Computed values

HSE06 run on bixbyite yttrium oxide, palladium hopping between interstitial positions, net charge 0 finished: energy barrier for three-dimensional migration = 0.43 eV
r2SCAN with HSE06 band edges run on PbAs2O6 (space group P-31m, trigonal), oxygen vacancy (V_O) (remark: further charges may be stable) finished: no-phonon line energy for electron trapping by the defect in charge state +1 = 2.03 eV, reorganization energy for electron capture by the q = +1 defect = 1.23 eV, mean phonon energy of the q → q − 1 electron-capture transition with q = +1 = 59 meV, classical CC-diagram barrier to nonradiative electron trapping by a defect of charge +1 = 0.13 eV, emission maximum assuming radiative electron capture by a center of charge +1 = 0.80 eV, 300 K emission peak width (FWHM) for capture of a CBM electron by the +1 charge state = 0.70 eV
HSE06 run on C14H8AgN5(110) surface (space group C2/c, monoclinic), Ag-terminated, with N, H and N beneath, from the bulk band edges finished: valence band maximum below the vacuum level = 6.02 eV
HSE06 run on TiV2O4 (titanium vanadium oxide) (space group Fd-3m, cubic), (100) face, terminated by half a layer of V2O4, with Ti beneath, from the bulk band edges finished: valence band maximum below the vacuum level = 4.99 eV
HSE06 on a learned potential's paths run on nickel orthoborate kotoite, vacancy-mediated nickel self-diffusion, ion charge: 2, path: the easiest finished: barrier height for migration = 1.80 eV
r²SCAN run on Fe0.5Mn0.5Pt (space group P4/mmm, tetragonal), statistically disordered mixed crystal (remark: One of its two starts of the spins gave no result, and may have been far lower, so its energies are only upper limits) finished: energy of mixing = 92.2 meV/atom, symmetric Margules parameter W = 0.737 eV per shared site, crystal density = 14.46 g cm⁻³, unit-cell volume increase over the Vegard value = 0.6 %
r²SCAN run on NaCl-type scandium monosulfide(110) surface, ScS-terminated, with ScS beneath finished: surface energy σ = 1.12 J/m^2
r2SCAN with HSE06 band edges run on xenotime-type holmium arsenate, molybdenum substituting for arsenic (Mo_As), growth conditions giving the lowest defect formation energy finished: formation energy for EF in the middle of the band gap = -0.35 eV
r²SCAN run on zincblende gallium arsenide, silicon substituting for arsenic adjacent to an arsenic vacancy (Si_As–V_As) (remark: v_As can rearrange into a lower defect) finished: complex binding energy ((Si_As–V_As)•• from Si_As′ + V_As•••, positive = bound) = 0.82 eV, complex binding energy ((Si_As–V_As)× from Si_As′ + V_As•, positive = bound) = 0.40 eV, complex binding energy ((Si_As–V_As)′′ from Si_As′ + V_As′, positive = bound) = -0.13 eV
r2SCAN+rVV10 with HSE06 band edges run on Ga4SbAs3 (space group P-43m), Sb on As's site, in the growth that favours it most finished: formation energy for EF in the middle of the band gap = 0.02 eV
HSE06 run on zincblende gallium antimonide, argon hopping between interstitial positions, net charge 0 finished: migration barrier in all three dimensions = 1.31 eV
HSE06 run on Cd0.114Zn0.886Se (space group F-43m), random alloy finished: calculated band gap with SOC = 2.21 eV, calculated band gap bowing parameter = 0.45 eV